r2SCAN+rVV10 predicts that the reaction Hf(NEtMe)4 → C12H31HfN4* + H* (by C-H scission; Hf(NEtMe)4 = tetrakis(ethylmethylamido)hafnium) at a full inhibitor layer of ethanol (bound by EtOH → C2H5O* + ½ H2; 5.7 per nm²) on bare Ru(0001) (1.57 nm² cell) (remark: an unconfirmed saddle; the inhibitors move aside, over an unknown barrier) has a partial charge of the reacting Ru atom at the transition state from Bader analysis of 0.03 e, a partial charge of the reacting C atom at the transition state from Bader analysis of 0.62 e and a partial charge of the reacting H atom at the transition state from Bader analysis of -0.21 e.